Calculated properties

Crystal & Space group & Case & Theory & Remark & Result & measured \\
\hline
BiSbSe2Te & R3m & sheet, 2 layers & PBE+D3(BJ) & - & mean NN distance 2.903 Å; geometric thickness (center to center of the outermost atoms) 16.87 Å; average spacing between adjacent layers 9.644 Å & - \\
orthorhombic ordered In$_{0.8}$Al$_{0.2}$Sb(100) surface & Imm2, no. 44 & 9.1 Å thick layer & DFT (PBE) & - & ionization energy 4.5 eV & - \\
trigonal Co-Ni compound CoNi$_{2}$(0001) surface & P$\bar{3}$m1, no. 164 & 18.0 Å thick layer & DFT-LDA & - & total magnetic moment per atom 1.0 μB per atom & - \\
tetragonal ordered Ge$_{0.5}$Si$_{0.5}$O$_{2}$(100) surface & P$\bar{4}$2$_{1}$m, no. 113 & 6.5 Å thick layer & DFT-LDA & - & theoretical band gap 3.2 eV & - \\
BiSb$_{3}$Ta$_{4}$Se$_{16}$ & - & free-standing 2D crystal & WC & - & work function φ 5.5 eV & - \\
monoclinic InGa$_{2}$Al$_{3}$P$_{3}$As$_{3}$ & Cm, no. 8 & - & DFT (PBEsol) & - & formation energy -0.4 eV atom⁻¹ & - \\
monoclinic HfSnS$_{2}$Se$_{2}$ & P2/m, no. 10 & free-standing 2D crystal, 1L nanosheet & PBE+D3(BJ) & - & cleaving energy 0.4 J m⁻² & - \\
cubic BN(110) surface & F$\bar{4}$3m, no. 216 & 9.0 Å thick layer & HSE06@PBE & - & theoretical band gap 3.8 eV & bulk BN (cubic, F-43m): band gap 6.0 eV (uncertainty 0.5 eV, X-ray emission spectra) \\
TiSnS2Se2 & P3m1 & neutral Se vacancy (next to 3 Ti), 24-atom cell, from the pure elements & rev-vdW-DF2 & - & formation energy 2.1 eV & - \\
orthorhombic ordered CuCl$_{0.5}$Br$_{0.5}$(010) surface & Pmc2$_{1}$, no. 26 & 19.8 Å thick layer & DFT (PBEsol) & - & electron affinity 4.3 eV & - \\
rhombohedral ordered Ge$_{1.5}$Si$_{1.5}$C & R3m, no. 160 & - & DFT (PBEsol) & - & unit cell dimension a 3.482 Å; c-axis length 35.84 Å & - \\
InGa3Se4 & P3m1 & neutral Se vacancy (site 4 of 4), 32-atom cell & HSE06 hybrid DFT & - & theoretical max. energy gap near E$_{F}$ 0.974 eV; theoretical E$_{gap}$ (HOMO-LUMO) 0.974 eV & - \\
orthorhombic ZrSiO$_{4}$ & Cmmm, no. 65 & - & rigid-ion Morse (force field) & - & Voigt–Reuss–Hill shear modulus 117.4 GPa; E$_{VRH}$ 309.8 GPa & ZrSiO4 (phase not stated): Young's modulus 195 GPa (298 K); ZrSiO4 (zircon, I41/amd): shear modulus 109 GPa (single crystal, 298 K, isotropic average, nonmetamict) \\
Y$_{2}$Si$_{3}$N$_{4}$O$_{3}$ melilite(100) surface & - & 3.8 Å thick layer & DFT (PBE) & doubtful: it includes the strain energy of another functional's geometry & specific surface energy 1.7 J m⁻² & - \\
trigonal ordered Ge$_{0.75}$Si$_{0.25}$ & P3m1, no. 156 & neutral Si-on-Ge antisite defect (Si$_{\mathrm{Ge}}$) (site 3 of 6), supercell of 32 atoms & DFT (PBEsol) & - & average outward breathing displacement of the defect's nearest neighbours -0.034 Å; greatest distance moved by any host atom 0.042 Å & - \\
cubic GaAs(110) surface & - & 4.1 Å thick layer & MS2 & - & electron affinity 3.7 eV & electron affinity 4.07 eV (single crystal, (110) face, photoelectric threshold minus gap) \\